Q: What does GAM give for ordered Sn0.25Si0.25Ge0.5 (R3m) (under biaxial strain of -3% in the (0001) plane)?
A: The volume is 25.3 Å³/atom.

Task: estimate the N12 result for NaGeAs (R3m) (remark: without LO-TO splitting).
Answer: top optical phonon 270 cm-1

Q: What does MS1 give for RbKLi2Se2 (P4mm) (+3% biaxial strain in the (110) plane)?
A: The volume is 27.2 Å³/atom.

Q: What does PBEsol on HSE06 bands+SOC give for Ca3SSe2 (P-3m1)?
A: The electron mobility at 300 K (mean over directions) is 69.13 cm²/(V s), the electron mobility at 300 K (in the basal plane) is 69.35 cm²/(V s), the electron mobility at 300 K (along c) is 68.69 cm²/(V s), the hole mobility at 300 K (mean over directions) is 37.48 cm²/(V s), the hole mobility at 300 K (in the basal plane) is 43.86 cm²/(V s) and the hole mobility at 300 K (along c) is 24.72 cm²/(V s).